Computed values

DFT-PBEsol predicts that TaNb<sub>2</sub>MoP<sub>4</sub> (P3m1) has a frequency of the lowest Γ-point optical mode (negative values denote imaginary frequencies) of 116.9 cm^-1, a phonon-limited basal-plane resistivity at 300 K of 26.67 μΩ-cm, an e-ph resistivity at 300 K (I ∥ c) of 24.97 μΩ-cm, an EPC constant λ of 0.210 and a mean free path of electrons at 300 K of 10.56 nm.

MACE-MPA-0 (machine-learned potential) predicts that MgAgCu<sub>2</sub> (I4/mmm) has a frequency of the lowest Γ-point optical mode (negative values denote imaginary frequencies) of 116.2 cm^-1.

DFT-r2SCAN predicts that ordered In<sub>0.75</sub>Ga<sub>0.25</sub>P (P-43m) has a frequency of the lowest Γ-point optical mode (negative values denote imaginary frequencies) of 70.56 cm^-1, a mean κ<sub>lat</sub> (T = 300 K) of 52.26 W m-1 K-1 and a mean phonon thermal conductivity κ<sub>ph</sub> at 300 K, excluding phonon-isotope scattering of 53.25 W m-1 K-1.

DFT-HSE06 predicts that Al<sub>4</sub>AsO<sub>3</sub> (I4/mmm) has a frequency of the lowest Γ-point optical mode (negative values denote imaginary frequencies) of -365.3 cm^-1.

DFT-PBEsol predicts that Sr<sub>2</sub>RhZn (R3m) has a frequency of the lowest Γ-point optical mode (negative values denote imaginary frequencies) of 76.28 cm^-1, a phonon-limited basal-plane resistivity at 300 K of 17.84 μΩ-cm, an e-ph resistivity at 300 K (I ∥ c) of 21.49 μΩ-cm, an EPC constant λ of 0.244 and a mean free path of electrons at 300 K of 9.782 nm.

DFT-HSE06 gives BaAg<sub>2</sub>SiSe<sub>4</sub> (I-42m) (+0.5% (001) biaxial strain) a frequency of the lowest Γ-point optical mode (negative values denote imaginary frequencies) of 16.35 cm^-1.

PET-OMat-S (machine-learned potential) predicts that Hf<sub>2</sub>Cr<sub>3</sub>Mn (R-3m) ([11-20] axis strained uniaxially by +2.4%) has a frequency of the lowest Γ-point optical mode (negative values denote imaginary frequencies) of 153.5 cm^-1.

DFT-r2SCAN predicts that Sr<sub>3</sub>SSe<sub>2</sub> (P-3m1) (at a pressure of 1 GPa) has a frequency of the lowest Γ-point optical mode (negative values denote imaginary frequencies) of 82.85 cm^-1, a ⟨ε<sub>∞</sub>⟩ of 4.598, a static refractive index n(0) averaged over directions of 2.144 and a Δn (n<sub>e</sub> − n<sub>o</sub>) of -0.003.

DFT-PBEsol predicts that Sr<sub>2</sub>GeSe<sub>4</sub> (Ama2) (-1.5% (001) biaxial strain) has a frequency of the lowest Γ-point optical mode (negative values denote imaginary frequencies) of 38.83 cm^-1, a ⟨ε<sub>∞</sub>⟩ of 6.622 and a static refractive index n(0) averaged over directions of 2.573.

optB86b-vdW predicts that TaW<sub>2</sub>N<sub>3</sub> (P4/mmm) has a frequency of the lowest Γ-point optical mode (negative values denote imaginary frequencies) of 121.3 cm^-1.

DFT-PBEsol predicts that MgCdZn<sub>2</sub>O<sub>4</sub> (I-42m) has a frequency of the lowest Γ-point optical mode (negative values denote imaginary frequencies) of 105.5 cm^-1.

DFT-HSE06 predicts that ZnTe (zinc telluride) (P6<sub>4</sub>22) (shear strain of +4.5% between the [0001] and [1-100] directions) has a frequency of the lowest Γ-point optical mode (negative values denote imaginary frequencies) of 50.35 cm^-1.